formula & system & theory & remark & Fermi level, counted upwards from the conduction band minimum, at which the ion takes two electrons and parts into a neutral O vacancy and a distant ion (charge +1) [eV] \\
\hline
Cl-doped amorphous Ga-Zn-O (one Cl_O, Ga:Zn = 2:1) & site average & hybrid DFT (HSE06) & a learned potential made the glass; not checked against measurements & 0.04 \\
F_O in a-InGaZnO₄ & site: O, original neighbors: Ga 1.86 Å, Ga 1.90 Å, Zn 2.06 Å, In 2.29 Å & DD-PBE0 & a learned potential made the glass; not checked against measurements; one site in one model & 0.12 \\
Cl_O in a-Ga₂O₃ & on a threefold-coordinated O site with Ga neighbors at 1.90, 1.90 and 1.98 Å in the pristine host & HSE06 (relaxed in HSE06) & a learned potential made the glass; not checked against measurements; one site in one model & -0.23 \\
F on O's site in amorphous In-Ga-Zn oxide (In:Ga:Zn = 10:1:1) & at an O site originally bonded to Zn at 2.03 Å, In at 2.13 Å, In at 2.16 Å, In at 2.37 Å & hybrid DFT (HSE06) & a learned potential made the glass; not checked against measurements; one site in one model; includes a lasting rearrangement of the glass & 0.64 \\
F-doped amorphous Ga-Zn-O (one F_O, Ga:Zn = 1:5) & O site with Ga–O = 1.84 Å and Zn–O = 1.96, 2.06, 2.15 Å before defect formation & HISS & a learned potential made the glass; not checked against measurements; one site in one model & -0.28 \\
Cl-doped amorphous In-Ga-O (one Cl_O, In:Ga = 1:5) & 3-fold O site, pre-defect distances 1.87/1.89 Å to Ga and 2.13 Å to In & hybrid DFT (HSE06) & a learned potential made the glass; not checked against measurements; one site in one model; includes a lasting rearrangement of the glass & 0.33 \\
Cl-doped amorphous In-Ga-O (one Cl_O, In:Ga = 1:2) & 3-fold O site, pre-defect distances 1.94/1.97 Å to Ga and 2.19 Å to In & HSE06 (relaxed in HSE06) & a learned potential made the glass; not checked against measurements; one site in one model & 0.83 \\
substitutional F at the O site in a-InGaZnO with In:Ga:Zn = 1:1:2 & 3-fold O site, pre-defect distances 1.80/1.88 Å to Ga and 1.96 Å to Zn & DD-PBE0 & a learned potential made the glass; not checked against measurements; one site in one model & -0.13 \\